Q: What does r2SCAN+rVV10 give for glassy GeSe (atomic ratio Ge:Se = 45:55) (remark: a learned potential made the glass)?
A: The phonon heat capacity Cv(500 K) in the harmonic approximation is 0.322 kJ/(kg K) and the phonon heat capacity Cv(600 K) in the harmonic approximation is 0.323 kJ/(kg K).

Task: estimate the r2SCAN+rVV10 result for amorphous Al29Ti27Zr25La19 oxide (remark: a learned potential made the glass).
Answer: phonon heat capacity Cv(500 K) in the harmonic approximation 0.617 kJ/(kg K) and phonon heat capacity Cv(600 K) in the harmonic approximation 0.641 kJ/(kg K)

Task: estimate the r2SCAN+rVV10 result for glassy Al20Y11.2Sc5.2La3.6O60 (remark: a learned potential made the glass).
Answer: phonon heat capacity Cv(500 K) in the harmonic approximation 0.673 kJ/(kg K) and phonon heat capacity Cv(600 K) in the harmonic approximation 0.700 kJ/(kg K)

Task: estimate the DFT (r2SCAN) result for non-crystalline TaAuTi (atomic ratio Ta:Au:Ti = 56:35:9) (remark: a learned potential made the glass; some cells are partly ordered).
Answer: phonon heat capacity Cv(500 K) in the harmonic approximation 0.141 kJ/(kg K) and phonon heat capacity Cv(600 K) in the harmonic approximation 0.142 kJ/(kg K)

Q: What does r2SCAN+rVV10 give for glassy Ge16.7Si16.7O66.7 (remark: a learned potential made the glass)?
A: The phonon heat capacity Cv(500 K) in the harmonic approximation is 0.741 kJ/(kg K) and the phonon heat capacity Cv(600 K) in the harmonic approximation is 0.783 kJ/(kg K).

Q: What does r2SCAN+rVV10 give for glassy Si–Al–O–N (25.8 at.% Si, 13.3 at.% Al, 39.6 at.% O and 21.3 at.% N) (remark: a learned potential made the glass)?
A: The phonon heat capacity Cv(500 K) in the harmonic approximation is 0.979 kJ/(kg K) and the phonon heat capacity Cv(600 K) in the harmonic approximation is 1.04 kJ/(kg K).

Task: estimate the r2SCAN+rVV10 result for glassy Mg16Al14.4Si10.7O58.9 (remark: a learned potential made the glass).
Answer: phonon heat capacity Cv(100 K) in the harmonic approximation 0.258 kJ/(kg K), phonon heat capacity Cv(150 K) in the harmonic approximation 0.437 kJ/(kg K), phonon heat capacity Cv(200 K) in the harmonic approximation 0.589 kJ/(kg K), phonon heat capacity Cv(250 K) in the harmonic approximation 0.711 kJ/(kg K), phonon heat capacity Cv(300 K) in the harmonic approximation 0.808 kJ/(kg K) and phonon heat capacity Cv(400 K) in the harmonic approximation 0.943 kJ/(kg K)

Q: What does r2SCAN+rVV10 give for glassy GeTeS (atomic ratio Ge:Te:S = 9:84:7) (remark: a learned potential made the glass)?
A: The phonon heat capacity Cv(500 K) in the harmonic approximation is 0.213 kJ/(kg K) and the phonon heat capacity Cv(600 K) in the harmonic approximation is 0.213 kJ/(kg K).

Q: What does r2SCAN+rVV10 give for glassy SiN:H (57 at.% Si, 17 at.% N and 26 at.% H, ρ = 2.455 g/cm³) (remark: a learned potential made the glass)?
A: The phonon heat capacity Cv(500 K) in the harmonic approximation is 1.02 kJ/(kg K) and the phonon heat capacity Cv(600 K) in the harmonic approximation is 1.09 kJ/(kg K).

Q: What does r2SCAN+rVV10 give for glassy Zn18.1Ge11.4Sn9.8O60.6 (remark: a learned potential made the glass)?
A: The phonon heat capacity Cv(500 K) in the harmonic approximation is 0.534 kJ/(kg K) and the phonon heat capacity Cv(600 K) in the harmonic approximation is 0.553 kJ/(kg K).

Q: What does r2SCAN+rVV10 give for glassy GeSiTeSe (atomic ratio Ge:Si:Te:Se = 46:15:5:34) (remark: a learned potential made the glass)?
A: The phonon heat capacity Cv(100 K) in the harmonic approximation is 0.219 kJ/(kg K), the phonon heat capacity Cv(150 K) in the harmonic approximation is 0.270 kJ/(kg K), the phonon heat capacity Cv(200 K) in the harmonic approximation is 0.299 kJ/(kg K), the phonon heat capacity Cv(250 K) in the harmonic approximation is 0.315 kJ/(kg K), the phonon heat capacity Cv(300 K) in the harmonic approximation is 0.325 kJ/(kg K) and the phonon heat capacity Cv(400 K) in the harmonic approximation is 0.336 kJ/(kg K).

Task: estimate the r2SCAN+rVV10 result for glassy SiN:H (50 at.% Si, 34 at.% N and 16 at.% H, ρ = 2.310 g/cm³) (remark: a learned potential made the glass).
Answer: phonon heat capacity Cv(500 K) in the harmonic approximation 1.01 kJ/(kg K) and phonon heat capacity Cv(600 K) in the harmonic approximation 1.08 kJ/(kg K)

Q: What does r2SCAN+rVV10 give for amorphous Ge26Te40Se34 (remark: a learned potential made the glass)?
A: The phonon heat capacity Cv(100 K) in the harmonic approximation is 0.189 kJ/(kg K), the phonon heat capacity Cv(150 K) in the harmonic approximation is 0.220 kJ/(kg K), the phonon heat capacity Cv(200 K) in the harmonic approximation is 0.234 kJ/(kg K), the phonon heat capacity Cv(250 K) in the harmonic approximation is 0.242 kJ/(kg K), the phonon heat capacity Cv(300 K) in the harmonic approximation is 0.247 kJ/(kg K) and the phonon heat capacity Cv(400 K) in the harmonic approximation is 0.251 kJ/(kg K).

Q: What does DFT (r2SCAN) give for non-crystalline FeTaB (atomic ratio Fe:Ta:B = 65:10:25) (remark: a learned potential made the glass)?
A: The phonon heat capacity Cv(100 K) in the harmonic approximation is 0.188 kJ/(kg K), the phonon heat capacity Cv(150 K) in the harmonic approximation is 0.266 kJ/(kg K), the phonon heat capacity Cv(200 K) in the harmonic approximation is 0.315 kJ/(kg K), the phonon heat capacity Cv(250 K) in the harmonic approximation is 0.346 kJ/(kg K), the phonon heat capacity Cv(300 K) in the harmonic approximation is 0.368 kJ/(kg K) and the phonon heat capacity Cv(400 K) in the harmonic approximation is 0.392 kJ/(kg K).

Task: estimate the DFT (r2SCAN) result for glassy NiIrSiN (atomic ratio Ni:Ir:Si:N = 53:29:5:13) (remark: a learned potential made the glass).
Answer: phonon heat capacity Cv(100 K) in the harmonic approximation 0.151 kJ/(kg K), phonon heat capacity Cv(150 K) in the harmonic approximation 0.195 kJ/(kg K), phonon heat capacity Cv(200 K) in the harmonic approximation 0.220 kJ/(kg K), phonon heat capacity Cv(250 K) in the harmonic approximation 0.236 kJ/(kg K), phonon heat capacity Cv(300 K) in the harmonic approximation 0.246 kJ/(kg K) and phonon heat capacity Cv(400 K) in the harmonic approximation 0.258 kJ/(kg K)

Q: What does r2SCAN+rVV10 give for glassy GaSbTe (atomic ratio Ga:Sb:Te = 12:50:38) (remark: a learned potential made the glass)?
A: The phonon heat capacity Cv(500 K) in the harmonic approximation is 0.210 kJ/(kg K) and the phonon heat capacity Cv(600 K) in the harmonic approximation is 0.210 kJ/(kg K).

Q: What does r2SCAN+rVV10 give for glassy Si22.9Zr6.2Al5.1O65.8 (remark: a learned potential made the glass)?
A: The phonon heat capacity Cv(100 K) in the harmonic approximation is 0.238 kJ/(kg K), the phonon heat capacity Cv(150 K) in the harmonic approximation is 0.372 kJ/(kg K), the phonon heat capacity Cv(200 K) in the harmonic approximation is 0.484 kJ/(kg K), the phonon heat capacity Cv(250 K) in the harmonic approximation is 0.576 kJ/(kg K), the phonon heat capacity Cv(300 K) in the harmonic approximation is 0.652 kJ/(kg K) and the phonon heat capacity Cv(400 K) in the harmonic approximation is 0.765 kJ/(kg K).

Task: estimate the DFT (r2SCAN) result for amorphous Fe68B16Nb16 (remark: a learned potential made the glass).
Answer: phonon heat capacity Cv(500 K) in the harmonic approximation 0.434 kJ/(kg K) and phonon heat capacity Cv(600 K) in the harmonic approximation 0.441 kJ/(kg K)

Task: estimate the r2SCAN+rVV10 result for glassy Si:H (71 at.% Si and 29 at.% H, ρ = 2.056 g/cm³) (remark: a learned potential made the glass).
Answer: phonon heat capacity Cv(100 K) in the harmonic approximation 0.315 kJ/(kg K), phonon heat capacity Cv(150 K) in the harmonic approximation 0.491 kJ/(kg K), phonon heat capacity Cv(200 K) in the harmonic approximation 0.637 kJ/(kg K), phonon heat capacity Cv(250 K) in the harmonic approximation 0.748 kJ/(kg K), phonon heat capacity Cv(300 K) in the harmonic approximation 0.829 kJ/(kg K) and phonon heat capacity Cv(400 K) in the harmonic approximation 0.934 kJ/(kg K)

Task: estimate the DFT (r2SCAN) result for non-crystalline CoFeHfB (atomic ratio Co:Fe:Hf:B = 47:13:13:27) (remark: a learned potential made the glass).
Answer: phonon heat capacity Cv(100 K) in the harmonic approximation 0.180 kJ/(kg K), phonon heat capacity Cv(150 K) in the harmonic approximation 0.250 kJ/(kg K), phonon heat capacity Cv(200 K) in the harmonic approximation 0.295 kJ/(kg K), phonon heat capacity Cv(250 K) in the harmonic approximation 0.324 kJ/(kg K), phonon heat capacity Cv(300 K) in the harmonic approximation 0.344 kJ/(kg K) and phonon heat capacity Cv(400 K) in the harmonic approximation 0.368 kJ/(kg K)

Task: estimate the r2SCAN+rVV10 result for glassy Hf9.2Nb7.5W6.9Zr6.3O70.2 (remark: a learned potential made the glass; the cells have voids).
Answer: phonon heat capacity Cv(500 K) in the harmonic approximation 0.415 kJ/(kg K) and phonon heat capacity Cv(600 K) in the harmonic approximation 0.431 kJ/(kg K)

Q: What does r2SCAN+rVV10 give for glassy Nb21.7Ge8O70.3 (remark: a learned potential made the glass)?
A: The phonon heat capacity Cv(500 K) in the harmonic approximation is 0.585 kJ/(kg K) and the phonon heat capacity Cv(600 K) in the harmonic approximation is 0.607 kJ/(kg K).

Task: estimate the r2SCAN+rVV10 result for glassy Ta20.1Si9.9O70 (remark: a learned potential made the glass).
Answer: phonon heat capacity Cv(500 K) in the harmonic approximation 0.420 kJ/(kg K) and phonon heat capacity Cv(600 K) in the harmonic approximation 0.439 kJ/(kg K)

Task: estimate the r2SCAN+rVV10 result for amorphous Si54Ge22Ti16B8 oxide (remark: a learned potential made the glass; the cells have voids).
Answer: phonon heat capacity Cv(500 K) in the harmonic approximation 0.836 kJ/(kg K) and phonon heat capacity Cv(600 K) in the harmonic approximation 0.886 kJ/(kg K)

Q: What does r2SCAN+rVV10 give for glassy Ta15.7Nb10.4Si2.9O71 (remark: a learned potential made the glass)?
A: The phonon heat capacity Cv(500 K) in the harmonic approximation is 0.433 kJ/(kg K) and the phonon heat capacity Cv(600 K) in the harmonic approximation is 0.450 kJ/(kg K).

Q: What does r2SCAN+rVV10 give for glassy Si–La–Al–O–N (32.3 at.% Si, 4.7 at.% La, 2.4 at.% Al, 31.5 at.% O and 29.1 at.% N) (remark: a learned potential made the glass)?
A: The phonon heat capacity Cv(100 K) in the harmonic approximation is 0.189 kJ/(kg K), the phonon heat capacity Cv(150 K) in the harmonic approximation is 0.312 kJ/(kg K), the phonon heat capacity Cv(200 K) in the harmonic approximation is 0.420 kJ/(kg K), the phonon heat capacity Cv(250 K) in the harmonic approximation is 0.512 kJ/(kg K), the phonon heat capacity Cv(300 K) in the harmonic approximation is 0.589 kJ/(kg K) and the phonon heat capacity Cv(400 K) in the harmonic approximation is 0.704 kJ/(kg K).

Task: estimate the r2SCAN+rVV10 result for amorphous Zr67Lu33 oxynitride with 50% N (remark: a learned potential made the glass).
Answer: phonon heat capacity Cv(100 K) in the harmonic approximation 0.144 kJ/(kg K), phonon heat capacity Cv(150 K) in the harmonic approximation 0.215 kJ/(kg K), phonon heat capacity Cv(200 K) in the harmonic approximation 0.269 kJ/(kg K), phonon heat capacity Cv(250 K) in the harmonic approximation 0.309 kJ/(kg K), phonon heat capacity Cv(300 K) in the harmonic approximation 0.338 kJ/(kg K) and phonon heat capacity Cv(400 K) in the harmonic approximation 0.374 kJ/(kg K)

Task: estimate the r2SCAN+rVV10 result for glassy Si–B–O–N (29.8 at.% Si, 7.9 at.% B, 44.3 at.% O and 18.1 at.% N) (remark: a learned potential made the glass).
Answer: phonon heat capacity Cv(500 K) in the harmonic approximation 1.01 kJ/(kg K) and phonon heat capacity Cv(600 K) in the harmonic approximation 1.08 kJ/(kg K)

Q: What does r2SCAN+rVV10 give for glassy Hf14.9Zr10.8Al5.4Ta2.7O66.2 (remark: a learned potential made the glass)?
A: The phonon heat capacity Cv(500 K) in the harmonic approximation is 0.412 kJ/(kg K) and the phonon heat capacity Cv(600 K) in the harmonic approximation is 0.427 kJ/(kg K).

Task: estimate the r2SCAN+rVV10 result for glassy Ta26.8Ti2O71.1 (remark: a learned potential made the glass).
Answer: phonon heat capacity Cv(100 K) in the harmonic approximation 0.130 kJ/(kg K), phonon heat capacity Cv(150 K) in the harmonic approximation 0.191 kJ/(kg K), phonon heat capacity Cv(200 K) in the harmonic approximation 0.238 kJ/(kg K), phonon heat capacity Cv(250 K) in the harmonic approximation 0.274 kJ/(kg K), phonon heat capacity Cv(300 K) in the harmonic approximation 0.301 kJ/(kg K) and phonon heat capacity Cv(400 K) in the harmonic approximation 0.338 kJ/(kg K)

Task: estimate the r2SCAN+rVV10 result for glassy La–Y–Al–O–N (24.4 at.% La, 10.9 at.% Y, 10 at.% Al, 28.5 at.% O and 26.3 at.% N) (remark: a learned potential made the glass).
Answer: phonon heat capacity Cv(500 K) in the harmonic approximation 0.419 kJ/(kg K) and phonon heat capacity Cv(600 K) in the harmonic approximation 0.430 kJ/(kg K)

Q: What does r2SCAN+rVV10 give for amorphous Zr57Hf43 oxide (remark: a learned potential made the glass)?
A: The phonon heat capacity Cv(100 K) in the harmonic approximation is 0.141 kJ/(kg K), the phonon heat capacity Cv(150 K) in the harmonic approximation is 0.217 kJ/(kg K), the phonon heat capacity Cv(200 K) in the harmonic approximation is 0.277 kJ/(kg K), the phonon heat capacity Cv(250 K) in the harmonic approximation is 0.321 kJ/(kg K), the phonon heat capacity Cv(300 K) in the harmonic approximation is 0.353 kJ/(kg K) and the phonon heat capacity Cv(400 K) in the harmonic approximation is 0.394 kJ/(kg K).